Calculated properties

- LaFeF6(001) (Fm-3m), 12.8 Å film: HSE12 calculated band gap 5.02 eV
- Mg5HfAu6 (C2/m), (100) surface, 20.9 Å film: SG4 work function 4.05 eV